Simulation summary

We ran HSE06 on GaMo4Te4Se4 (F-43m, no. 216) and found that its calculated band gap is 0.00 eV.
When FeCe2Ge4 (Amm2, no. 38) (uniaxial strain ∥ [100]: +1%) is calculated with PBEsol, the longest distance from Fe to its first shell of neighbours is 2.334 Å and the mean transverse strain is -0.234 %.
When M-type LuTaO4 (C2/c) (-1% biaxial strain in the (100) plane) is calculated with HSE06, the electron effective mass is 1.41 m_e.
We ran evGW@r2SCAN on BiLiO3 (R3c, no. 161) and found that its calculated smallest direct gap is 2.282 eV. When BiLiO3 (Pccn) is measured, the optical gap is 1.7 eV (diffuse reflectance).